Calculated properties

An ultrathin sheet of brucite-type H₂CdO₂ (2 ML) was studied in HSE06@PBE, where its ionisation energy equals 5.63 eV.
Within PBE+D3(BJ), the (11-20) ordered AlP₀.₅As₀.₅ surface (P3m1) (d_slab = 9.9 Å) is found to have an ionisation energy of 5.56 eV.
An ultrathin sheet of ordered Mg₀.₂₅Cd₀.₂₅Hg₀.₅Br₂ was studied in GGA-PBEsol, where its ionisation energy equals 7.07 eV.
Within PBE+D3(BJ), the (11-20) surface of ZnTlGaO4 (R3m) (6.8 Å film) is found to have an ionisation energy of 6.05 eV.
Within PBE0@PBE, the (100) surface of Ga3As2Sb (Imm2) (4.1 Å film) is found to have an ionisation energy of 5.80 eV.
Within GGA-PBE, the (11-20) surface of Al3As2Sb (P3m1) (10.3 Å film) is found to have an ionisation energy of 5.04 eV.
Within GGA-PBEsol, the (001) TiGe₂O₆ surface (C2) (d_slab = 11.6 Å) is found to have an ionisation energy of 8.35 eV.
Within LDA+SOC, an ultrathin sheet of WSSe (P-3m1) (5 ML) (remark: doubtful) is found to have an ionisation energy of 4.66 eV.
Within HSE, an ultrathin sheet of boron arsenide (P6₃/mmc) (3 ML) is found to have an ionisation energy of 5.24 eV.
Within r²SCAN, the (100) zinc tin nitride surface (Pca2₁) (d_slab = 14.8 Å) is found to have an ionisation energy of 5.15 eV.
the (010) PdPtSe₄ surface (P2₁/c) (d_slab = 8.9 Å) was studied in HSE06@PBE, where its ionisation energy equals 5.27 eV.
the (010) ordered Ge₀.₅Si₀.₅O₂ surface (P2₁/c) (d_slab = 8.6 Å) was studied in HSE06@PBE, where its ionisation energy equals 9.84 eV.
An ultrathin sheet of 1T-hafnium disulfide (2 ML) was studied in optB88-vdW, where its ionisation energy equals 6.60 eV.
Within HSE06@PBE, an ultrathin sheet of ε-indium monoselenide (P-6m2) (3 ML) is found to have an ionisation energy of 5.81 eV.
The (010) surface of In3GaAs2Sb2 (Cm) (8.8 Å film) was studied in optB88-vdW, where its ionisation energy equals 4.78 eV.
An ultrathin sheet of ordered AlSe₀.₅S₀.₅ (R3m) (3 ML) was studied in PBE+D3(BJ) (remark: doubtful), where its ionisation energy equals 5.59 eV.
Within vdW-DF-cx, the (10-10) magnesium telluride surface (P6₃mc) (d_slab = 8.0 Å) is found to have an ionisation energy of 5.62 eV.
The (11-20) surface of In2Ga2AlAs5 (R3m) (4.1 Å film) was studied in GGA-PBEsol, where its ionisation energy equals 5.28 eV.
the (010) tantalum pentoxide surface (Cmmm) (d_slab = 19.7 Å) was studied in GGA-PBEsol, where its ionisation energy equals 5.67 eV.
Within r²SCAN, the (100) o-hafnium oxide surface (Pca2₁) (d_slab = 10.5 Å) is found to have an ionisation energy of 7.40 eV.
the (010) Al₂GaSb₃ surface (Imm2) (d_slab = 6.6 Å) was studied in GGA-PBE, where its ionisation energy equals 4.74 eV.
An ultrathin sheet of tetragonal tin monoxide (1 layer thick) was studied in GGA-PBEsol, where its ionisation energy equals 5.47 eV. Experiment gives SnO (P4/nmm) an ionisation energy of 4.65 eV (film, p-type, measured in air, photoelectron spectroscopy in air).
A sheet of H4MgCdO4 (C2/m) (1 layer) was studied in PBE+D3(BJ), where its ionisation energy equals 4.21 eV.
Within PBE+D3(BJ), the (110) NaKSe surface (F-43m) (d_slab = 5.2 Å) is found to have an ionisation energy of 3.33 eV.